Simulation summary

Q: What does HSE06 on r2SCAN+rVV10 geometries give for a bilayer of α-In2Se3-type In2S3 (fourfold side down) in AbBcA CbBaC stacking (stacking listed bottom to top, anions in uppercase) (remark: not checked against measurements; a layer's own planes slip at some shifts, so it may keep its form only by symmetry)?
A: The calculated electronic band gap is 0.43 eV.

Q: What does r2SCAN+rVV10 give for a free-standing (110) film of 8 cation layers cut from monoclinic (P21/c) HfO2 (with 5 H2O taken up on each face per 38 Å² cell) (remark: not checked against measurements)?
A: The avg. cation Bader charge, cation layer no. 1 from surface, avg. of both faces is 2.67 e, the avg. cation Bader charge, cation layer no. 2 from surface, avg. of both faces is 2.66 e, the avg. cation Bader charge, cation layer no. 3 from surface, avg. of both faces is 2.66 e and the avg. cation Bader charge, cation layer no. 4 from surface, avg. of both faces is 2.66 e.

Q: What does B3LYP-D4/C-PCM give for the aqueous cleavage of the Zn-O bond of Zn(OH)(H2O)2-OZn(OH)(H2O)2 (a cluster model of an oxide of In, Ga, Zn or Sn, such as IGZO or ITO) by H2O2 (keeping its O-O bond) (3 further explicit waters, etchant at 1 mol/L, a path on which the metal first binds the new group) (remark: this method missed its lab check; the metal has fewer neighbors than in many solids, so may react far more easily than its film; the metal may hold too few waters; ωB97M-V's barriers on metals are below measured ones; forms with a further bridge, which can be much lower, were left out)?
A: The free-energy increase ΔG at 25 °C between the two states identified by ωB97M-V as setting the barrier is 37.8 kJ mol⁻¹.

Q: What does r2SCAN+rVV10//rev-vdW-DF2 give for Mo(PhMe)2 adsorbed on Mo(110) (remark: the same calculation in rev-vdW-DF2 missed its lab check on binding energies)?
A: The ΔG_ads (harmonic approximation, 200 °C, 10 Pa) is -1.10 eV, the ΔG_ads (harmonic approximation, 300 °C, 10 Pa) is -0.83 eV and the ΔG_ads (harmonic approximation, 400 °C, 10 Pa) is -0.56 eV.

Q: What does harmonic transition-state theory on r2SCAN+rVV10//rev-vdW-DF2 give for PtCl2(CO)* → PtCl2* + CO* on Si-terminated PtSi(011) (b < a < c) (remark: the same calculation in rev-vdW-DF2 missed its lab check on barriers)?
A: The log10 k_fwd (s⁻¹) at 200 °C is 0.0, the log10 k_fwd (s⁻¹) at 300 °C is 2.6, the log10 k_fwd (s⁻¹) at 400 °C is 4.3 and the 300 °C reverse rate constant per site at unit coverages, log10(k/s⁻¹) is 4.6.

Q: What does r2SCAN+rVV10//rev-vdW-DF2 give for the reaction WBr5* + Si* → WBr4* + SiBr* on Si-terminated tetragonal WSi2(112) (remark: the same calculation in rev-vdW-DF2 missed its lab check; further bonds break past the saddle)?
A: The E_a relative to separately adsorbed reactants is 0.84 eV.

Task: estimate the harmonic transition-state theory on r2SCAN+rVV10//rev-vdW-DF2 result for N2H4* + F* -> NH2NH* + HF* on Ru (0001) (remark: the same calculation in rev-vdW-DF2 missed its lab check on barriers; a lower minimum than the products' lies just after the saddle).
Answer: 300 °C reverse rate constant per site at unit coverages, log10(k/s⁻¹) 8.8

Task: estimate the r2SCAN molecular dynamics result for one impact of a neutral 4 eV Xe atom on Pt(111) without adsorbates (incidence angle 45° from the surface normal, impact parameters 1.59 and 1.69 Å to two top-layer Pt atoms, slab at 0 K, depth measured from the topmost host atom, positive inward) (remark: one trajectory, not a mean).
Answer: instantaneous slab kinetic energy (t = 143.3 fs) 0.32 eV, instantaneous slab kinetic energy (t = 173.3 fs) 0.75 eV, instantaneous slab kinetic energy (t = 245.3 fs) 0.55 eV, instantaneous slab kinetic energy (t = 281.3 fs) 0.45 eV, instantaneous slab kinetic energy (t = 317.3 fs) 0.62 eV and instantaneous slab kinetic energy (t = 389.3 fs) 0.96 eV

Q: What does PBEsol ΔSCF on r2SCAN+rVV10 geometries give for an N atom (bonded to 2 C and Si, and to Ge of the surface) of intact adsorbed SiMe3(NMe2) on unpassivated germanium (100) in the p(2×2) tilted-dimer structure (areal coverage of 0.78 per square nanometer) (remark: its lab check passed, but had no case like this)?
A: The N 1s core-level binding energy (CLBE, from the surface's pre-adsorption vacuum level, aligned to one measured peak) is 404.67 eV.

Task: estimate the HSE06 on r2SCAN geometries result for an O atom (bonded to 1 In and 3 Zn; 3.23 Å from the defect) at interstitial H (charge -1; as a hydroxyl; nearest metals Zn at 2.3 Å, Zn at 2.6 Å, Zn at 2.6 Å, Zn at 2.6 Å and Zn at 2.7 Å) in amorphous ternary oxide containing indium and zinc in a mole ratio of 1 to 2 (remark: such values missed their lab check; a learned potential made the glass; it may ionize in a larger cell; metals trap two of the electrons, and in HSE06 such forms are almost never as stable as charge +1).
Answer: ¹⁷O quadrupole coupling C_Q (eQV_zz/h) -2.94 MHz

Q: What does DFT-r2SCAN give for θ-CuAl2 with Cu substituted on Al sites at the (101)[010] symmetric tilt grain boundary (substituting on the most compressed Al site, one antisite atom per 0.92 nm²) (remark: not checked against measurements; a lower structure of the clean boundary exists)?
A: The segregation energy relative to a substitutional site in bulk CuAl2 (negative = favorable segregation) is -0.54 eV.

Task: estimate the DFT-r2SCAN result for self-trapped holes (a peroxide at charge +2) in amorphous InGaZnO4 of low density (4.75 g/cm³) (on atoms within a few Å of an O site at the top of the valence band, originally bonded to Zn at 1.85 Å, Zn at 1.91 Å, In at 2.08 Å, Fermi level at the conduction band minimum, against the perfect film) (remark: a learned potential made the glass; not checked against measurements, and a related check on crystals missed; one site in one model; includes a lasting rearrangement of the glass; the holes would rather be in the valence band).
Answer: E_form, charge state +2 3.74 eV